Computed values

According to PBEsol+SOC, rhombohedral USn (R-3m) (+2.4% uniaxial deformation along [0001]) has a net spin moment of 0.92 μB/atom.
At the PBEsol+SOC level, Y8Fe (P-62m) shows a net spin moment of 0.13 μB/atom.
According to r2SCAN, cubic UAs (Pm-3m) has a net spin moment of 1.49 μB/atom.
According to LDA+U, triclinic NiCO5 (P1) (↑↑ spin arrangement) has a net spin moment of 0.29 μB/atom.
According to WC, cubic MgNi2Ga (Fm-3m) (same cell size and shape as MgPd2Ga) (remark: doubtful) has a net spin moment of 0.00 μB/atom.
At the SOGGA level, monoclinic Mn2Fe2PtNi3 (C2/m) shows a net spin moment of 0.00 μB/atom.
According to BEEF-vdW, trigonal Ti3VSe8 (P-3m1) has a net spin moment of 0.09 μB/atom.
At the HSE06 level, orthorhombic CdCuMg2O4 (Pmm2) shows a net spin moment of 0.12 μB/atom.
At the PBEsol level, tetragonal Fe3Co4Si (I4/mmm) shows a net spin moment of 1.71 μB/atom.
According to r2SCAN, tetragonal GdScSi (I4/mmm) (+4.5% (001) biaxial strain) has a net spin moment of 2.69 μB/atom.
At the r2SCAN level, tetragonal CoFe3Ni4 (P4/mmm) shows a net spin moment of 1.65 μB/atom.
At the LDA level, orthorhombic Fe3Pt2PdNi6 (Pmm2) shows a net spin moment of 1.11 μB/atom.
According to HSE06, rhombohedral Ba3NiO4 (R-3c) (+1% (0001) biaxial strain) has a net spin moment of 0.25 μB/atom.
At the LDA level, tetragonal VAg3 (I4/mmm) (remark: not the ground state) shows a net spin moment of 0.60 μB/atom.
According to PBEsol, orthorhombic Fe5Ir (Cmmm) (at p = 5 GPa) has a net spin moment of 2.10 μB/atom.
At the MS1 level, orthorhombic Ag4Co (Ibam) shows a net spin moment of 0.39 μB/atom.
According to HSE06, hexagonal PdCo3 (P63/mmc) (↑↑ spin arrangement) has a net spin moment of 1.54 μB/atom.
According to optB88-vdW, monoclinic VSn3S5Se3 (Cm) has a net spin moment of 0.09 μB/atom.
According to PBEsol, monoclinic CoPt5 (C2/m) has a net spin moment of 0.59 μB/atom.
At the LDA level, orthorhombic CsNpCuS3 (Cmcm) shows a net spin moment of 0.50 μB/atom.
At the optPBE-vdW level, orthorhombic EuNi (Cmcm) shows a net spin moment of 3.47 μB/atom.
At the HSE06 level, UAs2 (P4/nmm) shows a net spin moment of 0.65 μB/atom.
At the PBEsol level, orthorhombic Ti6Co5Ir (Immm) (-2% uniaxial deformation along [010]) shows a net spin moment of 0.37 μB/atom.
At the TASK level, B19 TiAu martensite (-0.75% uniaxial deformation along [010]) shows a net spin moment of 0.76 μB/atom.
At the r2SCAN level, tetragonal Mn3FeNi4 (P4/mmm) shows a net spin moment of 2.25 μB/atom.
At the r2SCAN level, orthorhombic CoAuIn (Imma) shows a net spin moment of 0.43 μB/atom.
At the r2SCAN level, tetragonal Mn2Co4SiGe (P4/mmm) (ε_biax = +2% in the (001) plane, all other strains zero) shows a net spin moment of 1.25 μB/atom.
At the HSE06 level, Heusler MnRu2Sb shows a net spin moment of 1.06 μB/atom.
According to HSE06, trigonal RbLiIrF6 (P312) has a net spin moment of 0.11 μB/atom.
According to r2SCAN, Fe2Pd7 (P-62m) (on the lattice of Fe2Ni7) has a net spin moment of 0.92 μB/atom.
According to OFR2, tetragonal Fe5PbAl4 (P4/mmm) has a net spin moment of 0.62 μB/atom.
According to PBEsol+U, orthorhombic LaMn2SiN (Cmcm) has a net spin moment of 0.00 μB/atom.